DFT results

formula  case  method  remark  result
low-density amorphous structure of InGaZnO4 at 5.53 grams per cubic centimetre  O atom (bonded to 2 In, 1 Ga and 1 Zn; to 1 In, 1 Ga and 1 Zn without the defect; 3.76 Å from the defect) at interstitial H (charge +1; as a hydroxyl; nearest metals Ga at 2.5 Å, In at 2.7 Å, In at 2.7 Å, In at 2.8 Å and Zn at 3.1 Å)  DFT-r2SCAN  such values missed their lab check; a learned potential made the glass  quadrupole coupling C_Q of ¹⁷O 4.53 MHz; field-gradient asymmetry η 0.42
amorphous oxide with a metal composition of In:Ga:Zn = 1:1:2  O atom (bonded to 2 In and 2 Zn; to 1 In and 2 Zn without the defect; 3.10 Å from the defect) at an O vacancy holding one H (charge +1; as H on metal; the missing O was bonded to 1 In, 1 Ga and 2 Zn; nearest metals Zn at 1.9 Å, Ga at 1.9 Å, In at 2.2 Å, Zn at 2.4 Å and In at 3.4 Å)  LAK on r2SCAN geometries  such values missed their lab check; a learned potential made the glass  quadrupole coupling C_Q of ¹⁷O -2.13 MHz
amorphous ternary oxide containing indium and gallium in a mole ratio of 2 to 1  O atom (bonded to 3 In and 1 Ga; 3.30 Å from the defect) at interstitial H (charge -1; as a hydroxyl; nearest metals Ga at 2.4 Å, In at 2.4 Å, Ga at 2.4 Å, In at 2.7 Å and Ga at 2.7 Å)  DFT-r2SCAN  such values missed their lab check; a learned potential made the glass; the structure isn't a minimum in HSE06; metals trap two of the electrons, and in HSE06 such forms are almost never as stable as charge +1  quadrupole coupling C_Q of ¹⁷O 3.33 MHz; field-gradient asymmetry η 0.41
amorphous oxide with a metal composition of In:Ga:Zn = 2:3:1  O atom (bonded to 1 In and 3 Ga; 2.46 Å from the defect) at interstitial H (charge +1; as a hydroxyl; nearest metals Ga at 2.4 Å, Ga at 2.5 Å, Ga at 2.8 Å, Ga at 2.8 Å and In at 3.2 Å)  LAK on r2SCAN geometries  such values missed their lab check; a learned potential made the glass  quadrupole coupling C_Q of ¹⁷O 2.33 MHz
amorphous oxide with a metal composition of In:Ga:Zn = 4:1:1  O atom (bonded to 2 In and 1 Ga; 3.46 Å from the defect) at interstitial H (charge +1; as a hydroxyl; nearest metals Zn at 2.5 Å, In at 2.6 Å, Ga at 2.6 Å, In at 2.7 Å and In at 3.0 Å)  LAK on r2SCAN geometries  such values missed their lab check; a learned potential made the glass  quadrupole coupling C_Q of ¹⁷O 4.05 MHz
amorphous Ga2O3 (a-Ga2O3)  O atom (bonded to 3 Ga at 1.83 to 1.89 Å), defect-free, quenched sample 4  DFT-r2SCAN  such values missed their lab check; a learned potential made the glass  quadrupole coupling C_Q of ¹⁷O 6.57 MHz; field-gradient asymmetry η 0.14
amorphous oxide with a metal composition of In:Ga:Zn = 2:1:1  O atom (bonded to 1 In and 2 Ga at 1.85 to 2.15 Å), defect-free, quenched sample 5  HSE06 on r2SCAN geometries  such values missed their lab check; a learned potential made the glass  quadrupole coupling C_Q of ¹⁷O 6.34 MHz
amorphous ternary oxide containing gallium and zinc in a mole ratio of 1 to 5  O atom (bonded to 4 Zn; 3.14 Å from the defect) at an O vacancy holding one H (charge -1; as H on metal; the missing O was bonded to 4 Zn; nearest metals Zn at 1.8 Å, Zn at 1.8 Å, Zn at 2.2 Å, Zn at 2.7 Å and Zn at 3.3 Å)  LAK on r2SCAN geometries  such values missed their lab check; a learned potential made the glass; metals trap two of the electrons, and in HSE06 such forms are almost never as stable as charge +1  quadrupole coupling C_Q of ¹⁷O -3.26 MHz
amorphous oxide with a metal composition of In:Ga:Zn = 3:1:2  O atom (bonded to 2 In and 2 Zn at 1.90 to 2.24 Å), defect-free, quenched sample 2  LAK on r2SCAN geometries  such values missed their lab check; a learned potential made the glass  quadrupole coupling C_Q of ¹⁷O -1.76 MHz
amorphous ternary oxide containing indium and gallium in a mole ratio of 1 to 5  O atom (bonded to 2 Ga; to 3 Ga without the defect; 2.75 Å from the defect) at an O vacancy (charge 0; the missing O was bonded to 2 In and 2 Ga; nearest metals In at 2.0 Å, In at 2.0 Å, Ga at 2.1 Å, Ga at 2.5 Å and Ga at 3.1 Å)  HSE06 on r2SCAN geometries  such values missed their lab check; a learned potential made the glass  quadrupole coupling C_Q of ¹⁷O 5.43 MHz
amorphous In-Ga-Zn oxide (In:Ga:Zn = 10:1:1)  O atom (bonded to 2 In and 1 Ga; 2.13 Å from the defect) at interstitial H (charge +1; as a hydroxyl; nearest metals In at 2.5 Å, In at 2.6 Å, Zn at 2.8 Å, In at 3.1 Å and Ga at 3.3 Å)  DFT-r2SCAN  such values missed their lab check; a learned potential made the glass  quadrupole coupling C_Q of ¹⁷O 3.28 MHz; field-gradient asymmetry η 0.42
amorphous oxide with a metal composition of In:Ga:Zn = 5:1:3  O atom (bonded to 1 In and 2 Ga; 3.05 Å from the defect) at an O vacancy (charge 0; the missing O was bonded to 2 In, 1 Ga and 1 Zn; nearest metals In at 1.6 Å, In at 2.0 Å, Zn at 2.5 Å, Ga at 2.8 Å and Zn at 3.6 Å)  HSE06 on r2SCAN geometries  such values missed their lab check; a learned potential made the glass  quadrupole coupling C_Q of ¹⁷O 5.47 MHz
amorphous ternary oxide containing indium and gallium in a mole ratio of 1 to 2  O atom (bonded to 3 Ga at 1.83 to 2.08 Å), defect-free, quenched sample 2  HSE06 on r2SCAN geometries  such values missed their lab check; a learned potential made the glass  quadrupole coupling C_Q of ¹⁷O 4.10 MHz
amorphous oxide with a metal composition of In:Ga:Zn = 3:2:1  O atom (of a hydroxyl; neighbours Zn at 2.10 Å (which has 5 O), In at 2.30 Å (5 O), In at 2.47 Å (6 O), In at 2.58 Å (6 O); H at 0.975 Å; 0.97 Å from the defect) at interstitial H (charge -1; as a hydroxyl; nearest metals Zn at 2.3 Å, Ga at 2.5 Å, In at 2.7 Å, In at 2.7 Å and In at 2.7 Å)  HSE06 on r2SCAN geometries  such values missed their lab check; a learned potential made the glass; it may ionize in a larger cell; metals trap two of the electrons, and in HSE06 such forms are almost never as stable as charge +1; includes a lasting rearrangement of the glass  quadrupole coupling C_Q of ¹⁷O -6.04 MHz; field-gradient asymmetry η 0.27
amorphous oxide with a metal composition of In:Ga:Zn = 3:1:1  O atom (bonded to 4 In; 3.42 Å from the defect) at an O vacancy holding two H (charge +2; as one H on metal and a hydroxyl; the missing O was bonded to 3 In; nearest metals In at 1.8 Å, In at 2.5 Å, In at 2.7 Å, Zn at 3.3 Å and In at 3.5 Å)  DFT-r2SCAN  such values missed their lab check; a learned potential made the glass  quadrupole coupling C_Q of ¹⁷O -2.62 MHz; field-gradient asymmetry η 0.65